protonolysis reaction Ta(CH₃)₃Cl₂(g) + CH₃CH₂OH(g) → Ta(CH₃CH₂O)(CH₃)₂Cl₂(g) + CH₄(g) by PBE0-D3(BJ)//ωB97X-D3(BJ) (remark: the same calculation in ωB97M-V missed its lab check on activation energies) => activation enthalpy at 298 K (from separated reactants, singlet path) 23.5 kJ/mol
the gas-phase ligand exchange SiHCl(CH3)2 + SiH4 → SiH2ClCH3 + SiH3CH3 by PBE0-D3(BJ)//ωB97X-D3(BJ) (remark: not checked against measurements) => activation enthalpy at 298 K (from separated reactants, singlet path) 254.1 kJ/mol
gas-phase oxidative addition Ru(acac)2(CO) + CH3CH2I → Ru(C2H5)(acac)2I(CO), acac: acetylacetonate by PW6B95-D3(BJ)//ωB97X-D3(BJ) (remark: the same calculation in ωB97M-V missed its lab check on activation energies; part of the path wasn't followed, so the barrier may be higher; backside and radical paths weren't searched) => activation enthalpy at 298 K (from separated reactants, singlet path) 82.2 kJ/mol
gas-phase ligand-exchange reaction SiH₂I₂ + SiF₄ → SiHFI₂ + SiHF₃ by r2SCAN-D4//ωB97X-D3(BJ) (remark: not checked against measurements) => activation enthalpy at 298 K (from separated reactants, singlet path) 162.1 kJ/mol
protonolysis reaction Pt(CH₃)₂(CO)₂(g) + CH₃CH₂OH(g) → Pt(CH₃CH₂O)(CH₃)(CO)₂(g) + CH₄(g) by ωB97M-V//ωB97X-D3(BJ) (remark: this method missed its lab check on activation energies) => activation enthalpy at 298 K (from separated reactants, singlet path) 162.3 kJ/mol
protonolysis reaction PtCl₂(CO)₂(g) + H₂O₂(g) → Pt(OOH)Cl(CO)₂(g) + HCl(g) by ωB97M-V//ωB97X-D3(BJ) (remark: this method missed its lab check on activation energies) => activation enthalpy at 298 K (from separated reactants, singlet path) 63.5 kJ/mol
protonolysis reaction Ta(NH₂)Cl₄(g) + NH₃(g) → Ta(NH₂)₂Cl₃(g) + HCl(g) by ωB97M-V//ωB97X-D3(BJ) (remark: this method missed its lab check on activation energies) => activation enthalpy at 298 K (from separated reactants, singlet path) 41.1 kJ/mol
gas-phase oxidative addition Ir(EtCp)(CO) + NH3 → IrH(EtCp)(NH2)(CO) by ωB97M-V//ωB97X-D3(BJ) (remark: this method missed its lab check on activation energies; strong spin-orbit coupling is left out) => activation enthalpy at 298 K (from separated reactants, singlet path) -42.6 kJ/mol